{"formula": "silicon-I", "case": "molybdenum on a lattice site (Mo_{Si}), neutral charge state, spin moment 2 μ_B, defect density 1×10²⁰ cm⁻³", "xc": "r2SCAN + T-matrix and Boltzmann transport", "remark": "this method missed its lab check; leaves out scattering by the defect's spin or reorientation", "mode-averaged phonon scattering rate at 1 THz due solely to defect-induced mass disorder [ns⁻¹]": 0.17, "mode-averaged phonon scattering rate at 1.5 THz due solely to defect-induced mass disorder [ns⁻¹]": 1.1, "mode-averaged phonon scattering rate at 2 THz due solely to defect-induced mass disorder [ns⁻¹]": 5.4, "mode-averaged phonon scattering rate at 3 THz due solely to defect-induced mass disorder [ns⁻¹]": 150, "mode-averaged phonon scattering rate at 4 THz due solely to defect-induced mass disorder [ns⁻¹]": 94, "mode-averaged phonon scattering rate at 6 THz due solely to defect-induced mass disorder [ns⁻¹]": 52}
{"formula": "monoclinic gallia", "case": "carbon atom occupying an oxygen lattice site (C_{O}), 1×10²⁰ cm⁻³ neutral defects, C relaxed away from the ideal threefold O position shared by two Ga-centered tetrahedra", "xc": "PBEsol (partly with r2SCAN force constants) + T-matrix and Boltzmann transport", "remark": "the same calculation in r2SCAN missed its lab check; the longest shear waves are probably too slow", "mode-averaged phonon scattering rate at 1 THz due solely to defect-induced mass disorder [ns⁻¹]": 0.00027}